Calculated properties

Crystal & Symmetry & Method & Result \\
\hline
tetragonal CuAu$_5$Bi intermetallic & P4/mmm & r²SCAN & number of electrons in occupied 3d states per Cu atom 9.8; occupied Cu 3d band centre relative to E$_F$ -2.26 eV; number of electrons in occupied 5d states per Au atom 9.7; occupied Au 5d band centre relative to E$_F$ -4.51 eV; number of electrons in occupied 6s states per Bi atom 1.9; occupied Bi 6s band centre relative to E$_F$ -11.01 eV \\
PtTe2F & C2/m & r2SCAN+rVV10 & number of electrons in occupied 2p states per F atom 5.5; fluorine 2p band centre (filled states only, valence band top at zero) -5.29 eV \\
monoclinic indium iodide InI$_3$ & C2/c & r2SCAN+rVV10 & number of electrons in occupied 5s states per In atom 1.1; indium 5s band centre (filled states only, valence band top at zero) -5.86 eV; number of electrons in occupied 5p states per In atom 1.6; number of electrons in occupied 5p states per I atom 5.2; iodine 5p band centre (filled states only, valence band top at zero) -1.71 eV \\
monoclinic barium indium fluoride Ba$_2$InF$_8$ & C2/m & r²SCAN & number of electrons in occupied 5p states per Ba atom 5.9; barium 5p band centre (filled states only, valence band top at zero) -8.43 eV; number of electrons in occupied 5s states per In atom 0.4; indium 5s band centre (filled states only, valence band top at zero) -4.33 eV; number of electrons in occupied 5p states per In atom 0.5; indium 5p band centre (filled states only, valence band top at zero) -2.99 eV \\
C28H28N2Ni2O14 & P-1 & r2SCAN+rVV10 & number of electrons in occupied 2p states per N atom 3.6; nitrogen 2p band centre (filled states only, valence band top at zero) -5.08 eV; number of electrons in occupied 1s states per H atom 0.6; hydrogen 1s band centre (filled states only, valence band top at zero) -6.35 eV; number of electrons in occupied 3d states per Ni atom 8.2; nickel 3d band centre (filled states only, valence band top at zero) -1.14 eV \\
orthorhombic Hf$_2$ZrNiCu$_2$Ga$_3$ & Amm2 & r²SCAN & number of electrons in occupied 5d states per Hf atom 3.1; occupied Hf 5d band centre relative to E$_F$ -2.28 eV; number of electrons in occupied 4d states per Zr atom 3.1; occupied Zr 4d band centre relative to E$_F$ -2.09 eV; number of electrons in occupied 3d states per Ni atom 8.8; occupied Ni 3d band centre relative to E$_F$ -2.32 eV \\
hexagonal Cs$_3$AuPo & P6$_3$/m & r2SCAN+rVV10 & number of electrons in occupied 5p states per Cs atom 6.0; occupied Cs 5p band centre relative to E$_F$ -10.94 eV; number of electrons in occupied 5d states per Au atom 9.8; occupied Au 5d band centre relative to E$_F$ -4.40 eV; number of electrons in occupied 6p states per Po atom 5.3; occupied Po 6p band centre relative to E$_F$ -2.59 eV \\
monoclinic La$_2$RhCuAu intermetallic & P2$_1$/m & r²SCAN & number of electrons in occupied 3d states per Cu atom 9.7; occupied Cu 3d band centre relative to E$_F$ -2.68 eV; number of electrons in occupied 5d states per Au atom 9.6; occupied Au 5d band centre relative to E$_F$ -4.99 eV \\
monoclinic strontium copper neptunium oxide Sr$_2$CuNpO$_6$ & C2/m & r2SCAN+U & number of electrons in occupied 2p states per O atom 4.9; oxygen 2p band centre (filled states only, valence band top at zero) -2.66 eV \\
monoclinic Pd$_3$GaSn intermetallic & P2$_1$/m & r²SCAN & number of electrons in occupied 4d states per Pd atom 9.3; occupied Pd 4d band centre relative to E$_F$ -3.15 eV; number of electrons in occupied 4s states per Ga atom 1.1; occupied Ga 4s band centre relative to E$_F$ -7.15 eV; number of electrons in occupied 4p states per Ga atom 2.1; occupied Ga 4p band centre relative to E$_F$ -3.75 eV \\
InCrO3 & R-3 & r2SCAN+U & number of electrons in occupied 2p states per O atom 5.0; oxygen 2p band centre (filled states only, valence band top at zero) -3.40 eV \\
orthorhombic BaIrBi$_2$ intermetallic & Cmcm & r2SCAN+rVV10 & number of electrons in occupied 5p states per Ba atom 6.0; occupied Ba 5p band centre relative to E$_F$ -13.94 eV; number of electrons in occupied 5d states per Ir atom 8.3; occupied Ir 5d band centre relative to E$_F$ -2.43 eV; number of electrons in occupied 6s states per Bi atom 1.8; occupied Bi 6s band centre relative to E$_F$ -11.23 eV \\